| crystal | functional | RPBE adsorption energy of OOH [eV] |
|---|---|---|
| (100) dinickel orthosilicate spinel surface | RPBE | 3.407 |